{"formula": "C15 NbCr2", "sg": "Fd-3m", "xc": "DFT (r2SCAN)", "remark": "without LO-TO splitting", "highest phonon wavenumber at q = 0 (without LO–TO splitting) [1/cm]": 408}
{"formula": "AuCaAs", "sg": "#189", "xc": "PET-OMAD-S (machine-learned potential)", "remark": "without LO-TO splitting", "highest phonon wavenumber at q = 0 (without LO–TO splitting) [1/cm]": 228}
{"formula": "Pd2NiNb3Ti6", "sg": "#65", "xc": "PET-OMat-S (machine-learned potential)", "remark": "without LO-TO splitting", "highest phonon wavenumber at q = 0 (without LO–TO splitting) [1/cm]": 252}
{"formula": "Mg4Cd2Te3S3", "sg": "P1", "xc": "DFT (r2SCAN)", "remark": "without LO-TO splitting", "highest phonon wavenumber at q = 0 (without LO–TO splitting) [1/cm]": 346}
{"formula": "L10 IrV", "case": "+5.4% [110]/[001] shear strain", "xc": "DFT (PBEsol)", "remark": "without LO-TO splitting", "highest phonon wavenumber at q = 0 (without LO–TO splitting) [1/cm]": 263}
{"formula": "Nb2Li2Se3S", "sg": "#156", "case": "uniaxial strain ε = +1.5% along [11-20]", "xc": "DFT (PBEsol)", "remark": "without LO-TO splitting", "highest phonon wavenumber at q = 0 (without LO–TO splitting) [1/cm]": 415}
{"formula": "LiScS2", "sg": "#156", "xc": "hybrid DFT (HSE06)", "remark": "without LO-TO splitting", "highest phonon wavenumber at q = 0 (without LO–TO splitting) [1/cm]": 410}
{"formula": "HfMgO3", "sg": "#148", "xc": "r2SCAN+D3(BJ)", "remark": "without LO-TO splitting", "highest phonon wavenumber at q = 0 (without LO–TO splitting) [1/cm]": 682}